According to HSE06 ΔSCF on r2SCAN+rVV10 geometries, an N atom (in a molecule with no bond to the surface; bonded to N and C; accepting an H bond from O) of intact adsorbed benzotriazole on (101)-oriented α-cristobalite SiO2 with a single-silanol surface concentration of 4.9 × 10¹⁴ cm⁻² (adsorbed at a surface density of 0.61 × 10¹⁴ per cm²) (remark: not checked against measurements) has a core-level N 1s binding-energy shift (relative to N bonded to N and C in gaseous benzotriazole) of 0.28 eV. At the PBEsol ΔSCF on r2SCAN geometries level, substitutional Ge on the Si site in beta-silicon nitride (P63/m) (charge -2, atom: N with 2 Si at 1.62 Å, 1.8 Å from the defect) (remark: such values missed their lab check) shows a N 1s binding energy shift with respect to the corresponding site in the pristine bulk of -3.39 eV and a N 1s BE shift referenced to the mean over N sites in the pristine host of -3.68 eV. At the HSE06 ΔSCF on r2SCAN geometries level, a N interstitial in aluminum nitride (AlN) (charge -3, atom: N with 5 Al at 1.78 to 2.03 Å, part of the defect) (remark: such values missed their lab check) shows a N 1s core-level shift (CLS) referenced to the ideal bulk crystal of -3.74 eV. According to PBEsol ΔSCF on r2SCAN+rVV10 geometries, an N atom (bonded to 2 H and C, and to Hf of the surface; donating an H bond to O) of intact adsorbed aniline on amorphous HfO2 with a surface OH density of 6.7 nm⁻² (adsorbed at a surface density of 0.84 × 10¹⁴ per cm²) (remark: not checked against measurements; one small patch, and a learned potential made the glass) has a N 1s binding energy minus that of N bonded to 2 H and C in gas-phase aniline of -1.02 eV.